Computed values

When the short-circuited Ru/wz-AlN/Ru heterostructure with all layers (0001)-oriented (8 cation planes thick, hcp Ru strained to fit the film, abrupt single-domain model, with 1 N added for each outermost cation at its top interface, polarized toward the top interface, at the interface that the polarization points away from) is calculated with r2SCAN+rVV10 (remark: not checked against measurements), the areal density of contacts from the film's N to the electrode's Ru is 12.0 per nm², the shortest length of contacts from the film's N to the electrode's Ru is 2.19 Å, the mean length of contacts from the film's N to the electrode's Ru is 2.20 Å, the areal density of contacts from the film's Al to the electrode's Ru is 16.0 per nm², the shortest length of contacts from the film's Al to the electrode's Ru is 2.82 Å and the mean length of contacts from the film's Al to the electrode's Ru is 2.92 Å.